Compound & Symmetry & Case & Theory & Remark & Result \\
\hline
additional aluminum atom in the amorphous LaAlO$_{3}$ matrix & - & charge +3, mean over cells' lowest sites & r2SCAN meta-GGA & this method missed its lab check; a learned potential made the glass & distance from Al to its nearest atom 1.72 Å \\
an extra Al atom in amorphous MgSiO3 & - & charge +1, mean over cells' lowest sites & r2SCAN meta-GGA & this method missed its lab check; a learned potential made the glass & distance from Al to its nearest atom 1.73 Å \\
W (wolfram) & Im$\bar{3}$m & Al on W's site at the 1/2⟨111⟩ screw dislocation, Burgers vector 1/2⟨111⟩, line along ⟨111⟩, one defect per 8.2 Å of line & GGA-PBEsol & - & distance from Al to its nearest atom (in the bulk) 2.75 Å; Löwdin charge of Al (in the bulk) -0.57 e \\
one extra Al atom in carbon-doped silicon oxide (SiCOH) with a 1:3 methyl-to-Si ratio & - & charge 0, mean over cells' lowest sites & r2SCAN meta-GGA & this method missed its lab check; the glass is a bond-switching model & distance from Al to its nearest atom 1.70 Å \\
additional aluminum atom in the amorphous Si$_{4}$O$_{5}$N$_{2}$ matrix & - & charge +3, mean over cells' lowest sites & r2SCAN meta-GGA & this method missed its lab check; a learned potential made the glass & distance from Al to its nearest atom 1.77 Å \\
an extra Al atom in amorphous Ta3N5 & - & charge +3, mean over cells' lowest sites & r2SCAN meta-GGA & this method missed its lab check; a learned potential made the glass & distance from Al to its nearest atom 1.90 Å \\